DFT results

[r2SCAN meta-GGA] cubic AlFeCrTi (F4̄3m, #216): mean Bader charge (Ti) = 1.17 e, mean Bader charge (Cr) = -0.40 e, mean Bader charge (Fe) = -1.71 e, mean Bader charge (Al) = 0.94 e
[r2SCAN meta-GGA] orthorhombic LaV₂O₉I (Pbcm, #57): mean Bader charge (La) = 2.33 e, mean Bader charge (V) = 2.30 e, mean Bader charge (I) = 2.74 e, mean Bader charge (O) = -1.08 e